First-principles data

Formula; Case; Functional; CBM depth below vacuum [eV]; experiment
WSeTe; neutral point defect V_Se in a sheet, supercell of 36 atoms; r²SCAN; 3.76; -
tetragonal ZrO2(100) slab; 9.1 Å thick film; LDA; 2.46; ZrO2 (phase not stated): electron affinity 2.5 eV
BiSbTe3; ultrathin sheet; HSEsol; 4.50; -
chalcopyrite CaGeN2(110) slab; 5.7 Å thick film; PBEsol+D3(BJ); 2.63; -